First-principles data

With HISS, we obtain for a Re-for-Si substitution in alpha-quartz SiO₂ (overall spin moment 4 μB when the defect charge is -1, 3 μB when it is -2, metastable arrangement when it is -1) a generalized coordinate change ΔQ, charge states -1/-2 of 11.55 amu^½ Å and a peak atomic displacement for the -1/-2 charge-state pair of 1.50 Å.

Calculations on the reaction Ru(C6H6)(tmm)(g) + 4 O2(g) → Ru(s) + C6H6(g) + 4 CO2(g) + 3 H2(g) (tmm: trimethylenemethane) with r²SCAN+rVV10//rev-vdW-DF2 (remark: this method missed its lab check, putting depositions too far uphill) yield a reaction energy (electronic) of -16.93 eV, a reaction free energy ΔG(T = 200 °C, pi = 1 bar for each gas) of -19.00 eV, a reaction free energy ΔG(T = 300 °C, pi = 1 bar for each gas) of -19.34 eV and a reaction free energy ΔG(T = 400 °C, pi = 1 bar for each gas) of -19.69 eV.

Calculations on an O atom (bonded to 3 Ga; 3.87 Å from the defect) at an O vacancy (charge 0; the missing O was bonded to 1 Ga and 3 Zn; nearest metals Ga at 1.6 Å, Zn at 1.7 Å, Zn at 2.5 Å, Zn at 2.6 Å and Zn at 3.7 Å) in amorphous InGaZnO₄ with a low mass density of 5.24 g cm⁻³ with LAK on r²SCAN geometries (remark: such values missed their lab check; a learned potential made the glass) yield a ¹⁷O quadrupole coupling C_Q (eQV_zz/h) of 5.50 MHz.

With r2SCAN, we obtain for Cr on Si's site in 3C-SiC (space group F-43m) a Bader charge on Cr for defect charge state q = +2 of 1.51 e, a Bader charge on Cr for defect charge state q = +1 of 1.48 e and a Bader charge on Cr for defect charge state q = 0 of 1.43 e.